[r²SCAN+D3(BJ)] SrBi2O4 in C2/m, at 3 GPa (remark: doubtful): harmonic average of the effective mass of holes over crystal directions = 1.436 m0
[EV93] Cd3ZnSTe3 in R3m: harmonic average of the effective mass of holes over crystal directions = 0.268 m0, median of the energy distribution of optical transitions = 4.769 eV
[DFT (PBEsol)] NaAu3TiTe4 in P-43m: harmonic average of the effective mass of holes over crystal directions = 0.280 m0
[r2SCAN meta-GGA] Lu6TeO12 in R-3, on the lattice of Sc6TeO12: harmonic average of the effective mass of holes over crystal directions = 2.223 m0
[rMS-RPBEl] MgZn4Se2Te3 in R3m: harmonic average of the effective mass of holes over crystal directions = 0.276 m0
[rVV10] C6H4ClN3 in P-1, at 1.5 GPa (remark: doubtful): harmonic average of the effective mass of holes over crystal directions = 3.627 m0
[r2SCAN meta-GGA] Hg3PI3 in Pm: harmonic average of the effective mass of holes over crystal directions = 0.229 m0, polycrystalline shear modulus in the Voigt-Reuss-Hill approximation = 5.79 GPa, E_VRH = 15.72 GPa, Hill-averaged Poisson ratio = 0.357, vL (polycrystal) = 1.990 km s⁻¹
[optB88-vdW] C2H8N6NiS2 in P21/c, at 1 GPa (remark: doubtful): harmonic average of the effective mass of holes over crystal directions = 4.463 m0